Calculated properties

Task: estimate the MACE-MPA-0 (machine-learned potential) result for HgBi2 (Fmmm, orthorhombic).
Answer: formation energy 0.03 eV/atom

Q: What does DFT (PBEsol) give for Ag4FCl3 (P4/mmm, tetragonal)?
A: The hole mass (harmonic mean over directions) is 0.643 m_e, the elastic constant C11 is 65.65 GPa, the elastic constant C12 is 58.84 GPa, the elastic constant C13 is 45.22 GPa and the elastic constant C33 is 85.49 GPa.

Q: What does DFT (PBEsol) give for Ba2PbSnO6 (Fm-3m, cubic)?
A: The formation energy is -2.06 eV/atom.

Task: estimate the GW (G0W0@PBEsol) result for anatase-type zirconia (I4_1/amd, tetragonal) (uniaxial [001] strain of +3%, laterally clamped).
Answer: calculated band gap 5.78 eV
In experiments on unstrained ZrO2 (phase not stated), the band gap is 5.8 eV (indirect).

Task: estimate the DFT-LDA result for ordered Sn0.2Si0.8C (Imm2, orthorhombic) (remark: doubtful: it includes the strain energy of another functional's geometry).
Answer: formation energy 0.00 eV/atom

Task: estimate the DFT (PBEsol) result for ordered Sc0.6In0.4N (R-3m, rhombohedral) (at a pressure of 8 GPa).
Answer: change in volume -3.629 %

Q: What does DFT (PBEsol) give for ZrAlB4 (Pmmm) (+1% biaxial strain in the (001) plane)?
A: The volume is 9.4 Å³/atom.

Q: What does r2SCAN meta-GGA give for Mo2WN3 (P-6m2)?
A: The calculated band gap is 0.00 eV.

Task: estimate the DFT-LDA result for In2GaAlN4 (Pm, monoclinic).
Answer: hole mass (harmonic mean over directions) 0.287 m_e

Q: What does DFT (PBEsol) give for ordered Hf0.6Zr0.4N (Immm, orthorhombic)?
A: The density of states within about 0.2 eV of the Fermi level is 0.288 states/eV per atom.

Q: What does DFT (PBEsol) give for VTaC2 (P-6) (remark: doubtful: the average over energy may be far from the value at the Fermi level itself, and can even change the other way)?
A: The density of states within about 0.4 eV of the Fermi level is 0.531 states/eV per atom.

Q: What does DFT (PBEsol) give for ordered FeS0.25Te0.75 (Pmm2, orthorhombic)?
A: The magnetic moment is 0.61 μB/atom.